First-principles data

According to r²SCAN on r²SCAN+rVV10 geometries, a surface O atom (bonded to H and Zr, and to Zr of the adsorbate; 0.4 Å above the adsorbate-free surface's top heavy atom) beside intact adsorbed ZrCp(NMe2)3 on hydroxylated (-111) surface of monoclinic ZrO2 with 4.5 bridging OH groups per nm² (coverage 0.75 × 10¹⁴ cm⁻²) (remark: partly dissociated, with a bond stretched by over 18%; a bond of the surface opens) has a ground-state q_Bader(O) of -1.33 e and a Bader charge on core-ionised O, counting the hole's positive charge of -0.98 e.

According to DFT (r2SCAN), the complex formed by a B atom occupying a Si lattice site and a C atom occupying a N lattice site in Si2N2O [Cmc2_1] (defect charge of 0) has an average Bader charge of 2 O atoms 3.1 Å from the defect center of -1.62 e, an average Bader charge of 2 Si atoms 3.5 Å from the defect center of 3.12 e, a Bader charge of one N atom 3.7 Å from the defect center of -2.31 e and a Bader charge of one N atom 3.9 Å from the defect center of -2.31 e.

At the DFT (r2SCAN) level, interstitial O in VSi2 [P6222] (another low site, O next to 2 Si and 2 V, 1.66 Å from the nearest ideal Si site) shows a partial charge on oxygen from Bader analysis of -1.68 e and an oxygen atomic volume V from Bader partitioning of 9.0 Å3.

At the r²SCAN on r²SCAN+rVV10 geometries level, an O atom (in HO2; bonded to O, and to 2 In of the surface) of reacted H2O2 (split into HO2 (on In) and H (on O)) on bare (111) surface of cubic bixbyite In2O3 (coverage 0.56 × 10¹⁴ cm⁻²) (remark: other products may be lower) shows a ground-state q_Bader(O) of -0.61 e.

At the r²SCAN on r²SCAN+rVV10 geometries level, a surface O atom (bonded to H and 2 Zn; donating an H bond to O; 0.2 Å above the adsorbate-free surface's top heavy atom) beside the adsorbed product of the step OH* + HCOOH → O2CH* + H2O on hydroxylated wurtzite ZnO(0001) surface with 5.6 OH per nm² in bridge sites (coverage 0.92 × 10¹⁴ cm⁻²) (remark: the slab has an unscreened polarization field; the product may have lower forms) shows a ground-state q_Bader(O) of -1.29 e and a Bader charge on core-ionised O, counting the hole's positive charge of -0.80 e.

According to DFT (r2SCAN), the complex formed by a C atom occupying an O lattice site and a Mg atom occupying a Hf lattice site in ordered Hf0.5Zr0.5O2 [Pc] (polar orthorhombic polymorph, (001) planes occupied alternately by hafnium and zirconium, defect of net charge -2 at the oxygen position 2.04 to 2.14 Å from 2 Hf and 2.17 Å from 1 Zr) has a Bader charge of one O atom 3.8 Å from the defect center of -1.34 e and a Bader charge of one Zr atom 4.2 Å from the defect center of 2.66 e.

According to r²SCAN on r²SCAN+rVV10 geometries, a surface O atom (bonded to 3 Hf, and to Co of the adsorbate; 1.3 Å below the adsorbate-free surface's top heavy atom) beside the adsorbed product of the step O-H* + CoCp2 → O-Co(C5H5)* + CpH on hydroxylated monoclinic HfO2(-111), with 2.3 terminal OH and 2.3 bridging OH per nm² (coverage 0.76 per nm²) (remark: the product may have lower forms; less sure, as electrons probably drifted into a level that the hole pulls down) has a Bader charge on core-ionised O, counting the hole's positive charge of -0.82 e.

At the DFT (r2SCAN) level, N on O's site next to Zr on Sc's site in cubic Sc2O3 [Ia-3] (charge 0, on the Sc site with 6 O at 2.08 to 2.16 Å) shows an average Bader charge of 2 O atoms 2.3 Å from the defect center of -1.38 e, a Bader charge of one O atom 2.5 Å from the defect center of -1.38 e, an average Bader charge of 2 Sc atoms 2.5 Å from the defect center of 2.04 e, a Bader charge of one O atom 2.6 Å from the defect center of -1.39 e, a Bader charge of one Sc atom 2.8 Å from the defect center of 2.04 e and a Bader charge of one O atom 3.0 Å from the defect center of -1.39 e.

According to DFT (r2SCAN), an additional O atom in a-MoN (in one simulation cell, at the energetically most favorable site, 2.11, 2.12, 2.12 and 2.15 Å from neighboring Mo atoms) (remark: a most stable site has a host atom moved to another place, and a lower one may have been missed; a learned potential made the glass) has an AIM charge of O of -1.19 e, an approximate partial atomic volume of oxygen of 1.6 Å3 and a maximum atomic displacement in the host (occurring for N) of 3.52 Å.

At the DFT (r2SCAN) level, Ca on Y's site next to a vacancy of O in cubic Y2O3 [Ia-3] (charge -1, on the Y site with 6 O at 2.28 Å) (remark: leaves out electrons in basins with no nucleus) shows an average Bader charge of 2 O atoms 2.4 Å from the defect center of -1.48 e, a Bader charge of one Y atom 2.8 Å from the defect center (lower value of the 2 types at that distance) of 1.79 e, a Bader charge on a single Y atom at 2.8 Å from the defect centre, the higher of 2 distinct values there of 2.04 e, an average Bader charge of 2 O atoms 2.8 Å from the defect center of -1.47 e, a Bader charge of one Y atom 3.1 Å from the defect center of 1.87 e and an average Bader charge of 2 O atoms 3.5 Å from the defect center of -1.47 e.

According to r²SCAN on r²SCAN+rVV10 geometries, an O atom (bonded to W, and to Si of the surface) of intact adsorbed WOCl4 on adsorbate-free CoSi2(111) cut to expose an intact Si-Co-Si sandwich layer (coverage 0.91 × 10¹⁴ cm⁻²) (remark: partly dissociated, with a bond stretched by over 18%; at best metastable, as a reacted form is lower) has a ground-state q_Bader(O) of -1.22 e, a Bader charge on core-ionised O, counting the hole's positive charge of -0.82 e and a gain in QTAIM electron population of the adsorbate due to the core hole (exaggerates the charge transfer) of 0.77.

According to r²SCAN on r²SCAN+rVV10 geometries, a surface O atom (bonded to Ga, and to Si of the adsorbate; 0.7 Å above the adsorbate-free surface's top heavy atom) beside reacted SiF4 (split into F3Si (on Ga and O) and F (on Ga)) on beta-Ga2O3 (010) (clean surface) (coverage 0.73 × 10¹⁴ cm⁻²) (remark: the surface is metastable, as it has a lower form; other products may be lower) has a ground-state q_Bader(O) of -1.48 e and a Bader charge on core-ionised O, counting the hole's positive charge of -0.83 e.

According to r²SCAN on r²SCAN+rVV10 geometries, an O atom (bonded to C and Ru, and to Ru of the surface; O-C 1.29 Å, O-Ru 2.12 Å, O-surface Ru 2.30 Å; one of 2 alike) of intact adsorbed Ru(acac)3 on bare Ru(0001) (coverage 0.63 per nm²) (remark: partly dissociated, with a bond stretched by over 18%) has a ground-state q_Bader(O) of -1.14 e, a Bader charge on core-ionised O, counting the hole's positive charge of -0.74 e and a gain in QTAIM electron population of the adsorbate due to the core hole (exaggerates the charge transfer) of 0.74.

At the r²SCAN on r²SCAN+rVV10 geometries level, a surface O atom (bonded to H, and to O of the adsorbate; accepting an H bond from O, donating an H bond to O; 0.5 Å above the adsorbate-free surface's top heavy atom) beside reacted atomic O (turned into HO2 (with OH from the slab, on Si)) on α-quartz SiO2(10-10) bearing 7.6 vicinal Si-OH per nm² (coverage 0.76 × 10¹⁴ cm⁻²) (remark: other products may be lower) shows a ground-state q_Bader(O) of -0.69 e.

At the r²SCAN on r²SCAN+rVV10 geometries level, a surface O atom (bonded to Ga and In, and to Sn of the adsorbate; 0.4 Å below the adsorbate-free surface's top heavy atom) beside the adsorbed product of the step O-SnMe(NMe2)2* + H2O → O-SnMe(NMe2)(OH)* + HNMe2 (earlier: SnMe(NMe2)3 binds at O-H and loses NMe2 as HNMe2) on amorphous InGaZnO4 surface with OH at an areal density of 6.9 nm⁻² (coverage 0.86 × 10¹⁴ cm⁻²) (remark: one small patch, and a learned potential made the glass; the surface is metastable, as it has a lower form; the product may have lower forms) shows a ground-state q_Bader(O) of -1.28 e and a Bader charge on core-ionised O, counting the hole's positive charge of -0.79 e.

At the r²SCAN on r²SCAN+rVV10 geometries level, an O atom (bonded to P, and to Cu of the surface) of intact adsorbed POCl3 on clean Cu(111) (coverage 1.14 × 10¹⁴ cm⁻²) (remark: at best metastable, as a reacted form is lower) shows a ground-state q_Bader(O) of -1.41 e, a Bader charge on core-ionised O, counting the hole's positive charge of -0.86 e and a gain in QTAIM electron population of the adsorbate due to the core hole (exaggerates the charge transfer) of 0.70.